Calculated properties

hexagonal GaPd₂Mg₃Y₃ in P6̄2m, No. 189 by r2SCAN → colour CIELAB (L*) 82, colour CIELAB (a*) -3, colour CIELAB (b*) 6, colour CIELAB (C*) 7
TiNiGa in P63/mmc by r2SCAN → quadrupole coupling size (Ni) 14.5 MHz, highest NQR line (Ni) 7.23 MHz, field gradient Vzz (Ga) 9.94 ×10²¹ V/m², field gradient's asymmetry (Ga) 0.00, quadrupole coupling size (Ga) 41.1 MHz, highest NQR line (Ga) 20.6 MHz
Cs2DyCl5 in Pnma by r2SCAN+rVV10 → mean Bader basin volume (Cs) 38.2 Å³, mean Bader basin volume (Dy) 14.9 Å³, mean Bader basin volume (Cl) 33.6 Å³
Cr2Pd4Au3 in C2/m by r2SCAN → sizes of spin moments (with spin-orbit coupling, Cr) 3.56 μB
monoclinic WRbOBr₄ in C2/m, No. 12 by r2SCAN+U+rVV10 → mean electron mass 2.40 electron masses
tetragonal Ga₄Zn₃CuBa₂ in P4̄m2, No. 115 by r2SCAN → interband ε2 (0.5 eV) 46, interband ε2 (0.75 eV) 27, interband ε2 (1 eV) 21, interband ε2 (1.25 eV) 29, interband ε2 (1.5 eV) 25, interband ε2 (2 eV) 14
LiPdIO6 in P-31c by r2SCAN → mean Bader basin volume (Li) 3.6 Å³, mean Bader basin volume (Pd) 10.9 Å³, mean Bader basin volume (I) 8.7 Å³, mean Bader basin volume (O) 13.6 Å³
monoclinic NbTaSb₄ in Cm, No. 8 by r2SCAN → elastic constant (C11) 250 GPa, elastic constant (C12) 56.0 GPa, elastic constant (C13) 45.0 GPa, elastic constant (C22) 165 GPa, elastic constant (C23) 67.6 GPa, elastic constant (C33) 208 GPa
hexagonal TaInSe₂ in P6̄m2, No. 187 by r2SCAN → electrons per atom (filled shells, In 5s) 1.6, band centre from the Fermi level (filled shells, In 5s) -4.28 eV, electrons per atom (filled shells, In 5p) 1.3, electrons per atom (filled shells, Ta 5d) 4.0, band centre from the Fermi level (filled shells, Ta 5d) -2.89 eV, electrons per atom (filled shells, Se 4p) 4.4
Mn3FeS4 in P-43m by r2SCAN → volume 22.1 Å³ per atom
trigonal Nb₂AcRb₃O₈ in P3̄m1, No. 164 by r2SCAN → electron mass (in the ab plane) 0.49 m_e, electron mass (along c) 0.67 m_e
orthorhombic MoRaF₅ in P2₁2₁2₁, No. 19 by r2SCAN+U → field gradient Vzz (Ra) 5.42 ×10²¹ V/m², field gradient's asymmetry (Ra) 0.80, field gradient Vzz (Mo) -3.48 ×10²¹ V/m², field gradient's asymmetry (Mo) 0.22, quadrupole coupling size (Mo) 1.85 MHz, highest NQR line (Mo) 0.551 MHz
tetragonal Al₃Zn₄AuSr₂ in P4̄m2, No. 115 by r2SCAN → states at the Fermi level per eV per atom of its element (Sr 4d) 0.83, states at the Fermi level per eV per atom of its element (Au 5d) 0.10, states at the Fermi level per eV per atom of its element (Zn 3d) 0.013, states at the Fermi level per eV per atom of its element (Al 3p) 0.61
rhombohedral IrTlCl₆ in R3̄m, No. 166 by r2SCAN+rVV10 → field gradient Vzz (Tl) -15.7 ×10²¹ V/m², field gradient's asymmetry (Tl) 0.00, field gradient Vzz (Cl) -19.2 ×10²¹ V/m², field gradient's asymmetry (Cl) 0.59, quadrupole coupling size (Cl) 37.9 MHz, highest NQR line (Cl) 20.0 MHz
MnPd5Cu4 in P4/mmm by r2SCAN (remark: metallic, and in good metals electrons carry most of the heat) → bulk over shear modulus 3.24, longitudinal sound speed 4.77 km/s, transverse sound speed 2.23 km/s, mean sound speed 2.51 km/s, Debye temperature 314 K, minimum lattice thermal conductivity 0.90 W/(m K)
KDy(SO4)2·H2O in P21/c by r2SCAN → electrons per atom (filled shells, K 3p) 6.0, band centre from the valence band top (filled shells, K 3p) -10.83 eV, electrons per atom (filled shells, Dy 5d) 1.2, band centre from the valence band top (filled shells, Dy 5d) -4.09 eV, electrons per atom (filled shells, H 1s) 0.3, band centre from the valence band top (filled shells, H 1s) -6.84 eV
monoclinic lanthanum calcium borate in C2, No. 5 by r2SCAN → bulk over shear modulus 1.96, longitudinal sound speed 7.31 km/s, transverse sound speed 4.03 km/s, mean sound speed 4.49 km/s, Debye temperature 613 K, minimum lattice thermal conductivity 1.8 W/(m K)
ScNb6Sn6 in P6/mmm by r2SCAN → unscreened plasma energy of free electrons 2.34 eV, least unscreened plasma energy over polarisations 2.23 eV, lowest plasmon 15.70 eV, sunlight absorbed by an opaque piece 44 %, daylight through a 10 nm film 26 %, width of hyperbolic range 0.00 eV
CrMnNi2 in I-4m2 by r2SCAN → wavelength (dip in reflectance) 720 nm, reflectance (dip in reflectance) 55 %
monoclinic FeMg₂Na₃O₆ in C2/m, No. 12 by r2SCAN+U → Curie Weiss temperature 15 K
rhombohedral Ga₂Cu₂Y₂La in R3̄m, No. 166 by r2SCAN → states at the Fermi level per eV per atom of its element (La 5d) 0.30, states at the Fermi level per eV per atom of its element (La 4f) 0.066, states at the Fermi level per eV per atom of its element (Y 4d) 0.67, states at the Fermi level per eV per atom of its element (Cu 3d) 0.070, states at the Fermi level per eV per atom of its element (Ga 4s) 0.023, states at the Fermi level per eV per atom of its element (Ga 4p) 0.30
ZnV2O4 in P1 by r2SCAN+U → nearest neighbours (V–O) 1.90 Å, nearest neighbours (Zn–O) 1.93 Å
monoclinic C₄H₆CuN₈ in P2₁/c, No. 14 by r2SCAN+rVV10 → elastic constant (C11) 17.2 GPa, elastic constant (C12) 9.4 GPa, elastic constant (C13) 6.5 GPa, elastic constant (C22) 84.2 GPa, elastic constant (C23) 19.3 GPa, elastic constant (C33) 28.8 GPa
hexagonal BiMg₁₅ in P6̄m2, No. 187 by r2SCAN → interband ε2 (3 eV) 3.9, interband ε2 (5 eV) 0.85
orthorhombic Ga₂IrEu in Cmcm, No. 63 by r2SCAN → quadrupole coupling size (Ga) 31.3 MHz, highest NQR line (Ga) 15.7 MHz
La2RhIr3As4 in P-4m2 by r2SCAN → log moment slope with log volume 4.12, hydrostatic bulk modulus 155 GPa
monoclinic AgPd₂Ca₈ in Cm, No. 8 by r2SCAN → volume 31.8 Å³ per atom
orthorhombic ReCsBrCl₃ in Ama2, No. 40 by r2SCAN+rVV10 → hole mass (along a) 24 m_e
Sn2WO5 in P21/c by r2SCAN+rVV10 → mean Bader charge (Sn) 1.48 e, mean Bader charge (W) 3.06 e, mean Bader charge (O) -1.20 e
monoclinic U₂CrS₆ in P2₁/c, No. 14 by r2SCAN → magnetisation 0.38 T, spin polarisation at Fermi level 99 %
Sr2OTe in Cmcm by r2SCAN+rVV10 → gap slope with pressure 48.5 meV/GPa, computed gap slope with log volume -2.16 eV, computed least direct gap slope with log volume -2.16 eV, hydrostatic bulk modulus 44.6 GPa
Li2ReCl6 in Pnnm by r2SCAN shifted to the HSE06 gap → refractive index at 589 nm (along a) 1.96, refractive index at 589 nm (along b) 1.99, refractive index at 589 nm (along c) 1.96